DFT results

monoclinic HfO2 (P21/c), N on O's site next to Sc on Hf's site, in its lowest form at each charge by DD-r2SCAN (remark: the spin is unsure; not checked against measurements) → lowest of the three principal elastic dipole components, charge +2, Fermi level pinned to the VBM (positive = lattice dilation) -4.5 eV, intermediate principal value of the elastic dipole tensor (positive = expansive) for charge state +2, Fermi level at the VBM 1.1 eV, largest principal value of the elastic dipole tensor in charge state +2 with the Fermi level at the VBM (positive for lattice expansion) 9.8 eV
Hf(NMe2)4 adsorbed on bare diamond(100), with symmetric dimers (2×1), coverage 0.99 per nm², reacted: split into HfC8H23N4 (on C) and H (on C), 1 C-H bond opened by r2SCAN+rVV10 (remark: this method missed its lab check; other products may be lower) → reactive adsorption energy from the gas (negative if exothermic) -6.55 eV
the reaction Co(Me-amd)2* + H* → Co(Me-amd)* + HMe-amd* on Co/Si-terminated CoSi2(110), HMe-amd: N,N'-dimethylacetamidine, Me-amd: N,N'-dimethylacetamidinate by harmonic transition-state theory on RPBE//rev-vdW-DF2 (remark: the saddle is only one stage's, and another may be higher; DFT didn't follow the whole path) → log10 of the forward rate constant in site⁻¹ s⁻¹ at 200 °C and unit coverages 2.8, log10 of the forward rate constant in site⁻¹ s⁻¹ at 300 °C and unit coverages 4.7, log10 of the forward rate constant in site⁻¹ s⁻¹ at 400 °C and unit coverages 6.0, log10 of the reverse rate constant in s⁻¹ at 300 °C, per site at unit coverages -19.8
reaction Rh(EtCp)(cod)* → Rh(cod)* + (EtCp)* on Rh(111) precovered with 1.3 (EtCp) per nm², 1.57 nm² cell, cod: 1,5-cyclooctadiene by RPBE//rev-vdW-DF2 (remark: the path may rise further; only an estimate, as no saddle converged; the reactant is unbound in this method, so this means little) → Ea from the adsorbed reactant 1.45 eV
N-doped Pca2₁ HfO₂ with N substituting on 3.12% of the anion sublattice and compensating O vacancies on 1.56% of O sites, (111) film at 0% biaxial strain, Hf32O61N2 cell, lowest unconstrained path found for polarization reversal in 32 formula units by r2SCAN+rVV10 → V‡ per cation site 33.19 Å3, calculated band-gap energy (at the transition state) 3.84 eV
free-standing fluorite (Fm-3m) CeO₂(111) slab with 5 cation layers, after adsorption of 3 HCl per 51 Å² on each of the two surfaces by r2SCAN+rVV10 (remark: not checked against measurements) → E_surf (mean of both faces, relative to the crystal and free HCl at 0 K) -0.11 J m⁻², film energy relative to the bulk cubic (fluorite, Fm-3m) phase and free HCl molecules at 0 K -36.4 meV per cation, total-energy change on adsorption per HCl added to the pristine slab (negative if stabilizing) -1.241 eV
an O vacancy with added H near the interface of orthorhombic Hf0.5Zr0.5O2(100) on amorphous SiO2, 5.7 Å into the amorphous SiO2 from interface 1 by HSE06 hybrid DFT (remark: one site in one model; not checked against measurements) → Eb(H) at constant q = 0 (vs. free H atom, Eb > 0 means bound) 1.81 eV, binding energy (positive if bound) relative to a free H atom (Fermi level at the CBM of orthorhombic Hf0.5Zr0.5O2) 2.21 eV
CaMgSi₂O₆ with an amorphous structure, reaction Mg-O + NH3 → Mg-NH2 + H-O of one molecule with one Mg-O bond, 1.97 Å bond (low-product choice), Mg attacked with 4 O neighbours, leaving O with 1 Si and 2 Mg neighbours at 112° and 125° to the bond by transition-state theory on r2SCAN+rVV10 (remark: not checked against measurements; a learned potential made the glass; other bonds change too; the search is unsure in glasses with a metal; includes the molecule's move from another atom, where it may react more easily; the attacked bond doesn't fully break; no tunnelling or back reaction) → log10(k/s⁻¹) at 400 °C, with the molecule already next to the bond 2.6, log10(k/s⁻¹) at 900 °C, with the molecule already next to the bond 7.2
amorphous HfAl2O5, reaction Hf-O + H2 → Hf-H + H-O of one molecule with one Hf-O bond, lowest found in a search over such bonds by r2SCAN on r2SCAN+rVV10 geometries (remark: barely checked against measurements; a learned potential made the glass; probably about 0.2 eV too low, to judge by coupled cluster on molecules; the search is unsure in glasses with a metal; the attacked bond doesn't fully break) → saddle-point energy (isolated molecule + pristine glass taken as zero) 1.43 eV
amorphous Ga-Zn oxide (Ga:Zn = 1:1), Zn atom (bonded to 4 O at 1.92 to 2.15 Å), defect-free, quenched sample 3 by HSE06 on r2SCAN geometries (remark: such values missed their lab check; a learned potential made the glass) → ⁶⁷Zn quadrupole coupling C_Q (eQV_zz/h) -24.7 MHz
initially bare cubic TaN(100), then modified (N replaced by 3 Cl: 2.6 per nm²), recoil ejection of Cl from the surface, outermost Cl coordinated to 1 Ta of the surface, one run after a 4.493 eV kick straight out along the normal, lateral cell area 0.77 nm², 0 K by r2SCAN molecular dynamics → normal kinetic energy of the Cl atom at 10.61 fs 3.59 eV, normal kinetic energy of the Cl atom at 23.95 fs 2.33 eV, normal kinetic energy of the Cl atom at 40.26 fs 1.46 eV, normal kinetic energy of the Cl atom at 59.91 fs 1.02 eV, normal kinetic energy of the Cl atom at 82.36 fs 0.84 eV
amorphous indium gallium oxide with an atomic In:Ga ratio of 3:1, O atom (bonded to 3 In; 1.50 Å from the defect) at an O vacancy holding two H (charge +2; as one H on metal and a hydroxyl; the missing O was bonded to 4 In; nearest metals In at 2.2 Å, In at 2.2 Å, In at 2.2 Å, In at 2.7 Å and In at 3.8 Å) by LAK on r2SCAN geometries (remark: such values missed their lab check; a learned potential made the glass) → C_Q (e²qQ/h) of ¹⁷O 4.10 MHz
amorphous Ga-Zn oxide (Ga:Zn = 1:2), Zn atom (bonded to 4 O; 2.93 Å from the defect) at interstitial H (charge +1; as a hydroxyl; nearest metals Zn at 2.2 Å, Ga at 2.5 Å, Zn at 2.5 Å, Zn at 2.9 Å and Ga at 3.0 Å) by r2SCAN meta-GGA (remark: such values missed their lab check; a learned potential made the glass; the sign means little, as η is near 1) → ⁶⁷Zn quadrupole coupling C_Q (eQV_zz/h) -23.9 MHz, asymmetry parameter of the nuclear quadrupole interaction 0.99
zinc-blende AlAs (F-43m), Al on As's site, net spin 3 μB at charge +1 and 2 μB at charge 0 by HSE06 hybrid DFT (remark: the carrier changes its orbital on the way; from an extrapolated curve; such barriers missed their lab check, and real ones can be far lower) → classical thermal barrier for electron capture from the 1D configuration-coordinate model, starting charge state +1 0.72 eV, classical activation energy for hole capture at charge 0, from the CC diagram 0.25 eV
MoO2(acac)2 adsorbed on Mo(110) precovered with 9.1 NH per nm², 1.75 nm² cell, acac: acetylacetonate by r2SCAN+rVV10//rev-vdW-DF2 (remark: the same calculation in rev-vdW-DF2 missed its lab check on clean surfaces; the layer rearranges into a higher form than its reference, and a lower one may exist; an adsorbed state may be short-lived; the layer has a lower arrangement that the search missed) → adsorption energy relative to that on the clean surface (positive = destabilized) 1.15 eV
CCHCHCHC(ad) → CCHCHCC(ad) + H(ad) on Al/Co-terminated CoAl(110) precovered with 13.2 × 10¹⁴ Al atoms/cm², 0.91 nm² of surface per periodic cell by r2SCAN+rVV10//rev-vdW-DF2 (remark: not checked against measurements; the surface itself rearranges; the slab's lower magnetic state isn't used) → reaction energy at infinite separation of the adsorbed species 0.25 eV
amorphous In-Ga oxide (In:Ga = 1:2), In atom (bonded to 6 O; 3.95 Å from the defect) at an O vacancy holding two H (charge 0; as two H on metals; the missing O was bonded to 3 Ga; nearest metals Ga at 1.9 Å, Ga at 2.3 Å, Ga at 2.4 Å, Ga at 2.9 Å and Ga at 3.0 Å) by LAK on r2SCAN geometries (remark: such values missed their lab check, which had only other elements; a learned potential made the glass) → C_Q(¹¹⁵In) 155 MHz
N at a subsurface interstitial site of the Al/Ni-terminated NiAl(110) surface, weakest-bound of 4 N_ads per cell (5.7 nm⁻²) taken to its lowest-energy site with depth between 2.15 and 4.3 Å, the rest remaining N_ads by r2SCAN+rVV10 on rescaled rev-vdW-DF2 geometries (remark: the same calculation in rev-vdW-DF2 missed its lab check on pure metals) → energy relative to the N adatom 0.45 eV
Al₂O₃(1-102) (α phase, hydroxylated, terminal OH: 4.1 nm⁻², bridging OH: 4.1 nm⁻²), Cl atom (bonded to Al of the surface; accepting 2 H bonds from O) of reacted SiMe3Cl (split into C3H9Si (on O) and Cl (on Al)), at a coverage of 0.82/nm² by PBEsol ΔSCF on r2SCAN+rVV10 geometries (remark: not checked against measurements; other products may be lower) → Cl 2p3/2 core-electron binding energy (CEBE) shift referenced to Cl attached to Si in an isolated Si(CH3)3Cl molecule -1.68 eV
(001)-oriented polar orthorhombic Hf₀.₅Zr₀.₅O₂ (space group Pca2_1) between short-circuited titanium-terminated TiN(111) electrodes, thickness 8 cation planes, ordered alloy, rock-salt TiN strained to the film's in-plane lattice, abrupt single-domain, P relative to the cubic fluorite reference, Nb in place of the metal of the top interface's first electrode plane, P oriented away from the top interface by TASK on r2SCAN+rVV10 geometries (remark: the same calculation in HSE06 missed its lab check; the film became distorted at an interface) → electron injection barrier at the electrode from which the polarization points away 1.24 eV, φBn at the interface where P points from the film into the electrode 0.51 eV, hole barrier height for polarization directed away from the interface 4.07 eV, p-type Schottky barrier with polarisation pointing towards the interface 4.80 eV
bare NiO(100), etch step COF2(g) → COF (on 1 Ni and 1 O) + F (on 2 Ni), with the surface's Ni-O parted (COF2 breaking its C-F bond), 1.38 nm² cell by r2SCAN+rVV10 (remark: not checked against measurements; a higher saddle may lie on the way; a lower path may exist; no Hubbard U; the path starts from an adduct; the saddle covers only a later part of the step; the saddle covers only part of the step; the saddle may be that of another motion) → Ea from the adsorbed state 0.67 eV, TS energy relative to separated reactants -0.48 eV, barrier height for the reverse reaction 0.06 eV
a bilayer of BiTeBr (Br-Bi-Te from the bottom) on BiTeBr (Te-Bi-Br from the bottom) in AbC AbC stacking, sites lettered from the bottom, anions in capitals by optB86b-vdW (remark: not checked against measurements) → VBM energy with the top-side vacuum level set to zero -5.801 eV, CB edge position vs. top vacuum level -4.236 eV
amorphous indium gallium oxide with an atomic In:Ga ratio of 2:1, O atom (bonded to 2 In and 1 Ga at 1.90 to 2.14 Å), sample 5, generated by quenching, no defect introduced by HSE06 on r2SCAN geometries (remark: such values missed their lab check; a learned potential made the glass) → C_Q (e²qQ/h) of ¹⁷O 5.80 MHz
the aqueous cleavage of the Si-N bond of Si(NH2)(OH)2-N(SiH3)2 (a cluster model of silicon nitride) by H2F3⁻, 3 further explicit waters, etchant at 1 mol/L, associative path by B3LYP-D4/C-PCM (remark: this method missed its lab check; probably overstates the barrier, as another protonated group would leave first; ωB97M-V's Si-N barriers are far below those from measured etch rates) → Gibbs free energy increase at 25 °C between the two points that define the ωB97M-V barrier 27.6 kJ mol⁻¹
amorphous SiO₂ surface bearing 4.1 OH per square nanometre, etch step (*O)2Si(OH)2 + H2O(g) → (*O)Si(OH)3 + *OH (H2O breaking the Si-O back bond), starting geometry around one Si atom: Si-O bonds of 1.60, 1.63, 1.64 and 1.64 Å, in a cell of 1.45 nm² by HSE06-D3(BJ)//r2SCAN+rVV10 (remark: not checked against measurements; one patch of a glass that a learned potential made; one site of one small amorphous model; the surface is metastable, as it has a lower form) → reaction energy referenced to the separated reactants -0.26 eV, lowest reaction energy found among the sites, separated reactants to product -0.42 eV
bare GaN(10-10) slab, etch step *NH + HCl(g) → Cl (on 1 Ga) + *NH-H (HCl splitting its H-Cl bond; once the site has reacted with 1 HCl), computational cell spanning 0.99 nm² in the surface plane by HSE06-D3(BJ)//r2SCAN+rVV10 → calculated pre-reaction bandgap of the thin slab with surface states 2.89 eV, slab valence band maximum (VBM) including surface states, relative to vacuum, before reaction -6.82 eV, LUMO level of the slab before the etch step (E_vac = 0) -3.93 eV, calculated gap between the highest occupied and lowest unoccupied levels of the thin slab, surface states included, after the step and loss of any gaseous product 2.95 eV, highest occupied energy level of the slab relative to vacuum after the reaction step and removal of any gaseous product -7.19 eV, lowest unoccupied energy level of the slab relative to vacuum after the reaction step and removal of any gaseous product -4.23 eV
bixbyite diindium trioxide (Ia-3, no. 206), Mg_In–Sn_In center, charge +1, spin 1/2, on the In site with 6 O at a mean 2.18 Å and the In site with 6 O at a mean 2.19 Å, about C1 symmetry, nucleus: Sn with 6 O at 2.06 to 2.10 Å, part of the defect, 5.13 Å from the atom with the most spin by PBEsol on HSE06 geometries (remark: the isotropic part lacks core polarization) → isotropic component of the tin-119 hyperfine tensor 6.26 MHz, anisotropic ¹¹⁹Sn hyperfine coupling constant b (A∥ = a + 2b) -0.28 MHz
amorphous indium gallium zinc oxide with an atomic ratio of In:Ga:Zn = 1:2:1, Ga atom (neighbours O at 1.87, 1.88 and 1.89 Å; H at 1.55 Å; nearest metal Zn at 2.80 Å; 1.55 Å from the defect) at an O vacancy holding one H (charge +1; as H on metal; the missing O was bonded to 1 In and 2 Ga; nearest metals Ga at 1.6 Å, Ga at 2.8 Å, In at 2.8 Å, In at 2.9 Å and Zn at 3.2 Å) by r2SCAN meta-GGA (remark: such values missed their lab check; a learned potential made the glass) → ⁷¹Ga quadrupole coupling constant (C_Q) -28.4 MHz, asymmetry parameter of the nuclear quadrupole interaction 0.51
added chlorine atom in amorphous Ta₅₀Si₂₀N₃₀, in one cell, at the most stable site, with nearby atoms Ta 2.54, Ta 2.60, N 2.72, Ta 2.77, Ta 2.87, N 2.88, Ta 2.88, N 2.92 Å away, without zero-point energy by RPBE on rescaled r2SCAN geometries (remark: not checked against measurements; a site's energy may be too low, if the glass itself settled; a most stable site has a host atom moved to another place, and a lower one may have been missed; a learned potential made the glass) → incorporation energy per atom at the most stable site (Cl₂ gas reference) 0.53 eV
rock salt-type AlN:B,Lu (4.17% B, 4.17% Lu, relative to all cations), zero stress, one Al₄₄B₂Lu₂N₄₈ special quasirandom structure (SQS) by r2SCAN+rVV10 → effective coordination number (ECN) of N 5.3, mean bond distance of N to its bonded neighbours 1.970 angstrom
nickel interstitial in amorphous ZrO₂, q = +1, EF = Eg/2 above the VBM, average of the lowest-energy sites of all cells by HSE06 on r2SCAN geometries (remark: not checked against measurements; a learned potential made the glass) → solution energy relative to a free Ni atom -3.75 eV
wurtzite ZnS with Ca on 33.3% of the cation sites, stress-free, one quasi-random Zn32Ca16S48 cell, single domain by r2SCAN+rVV10 (remark: not checked against measurements) → elastic tensor component C11 44 GPa, elastic tensor component C12 19 GPa, elastic tensor component C13 14 GPa, elastic tensor component C33 54 GPa, elastic tensor component C44 16 GPa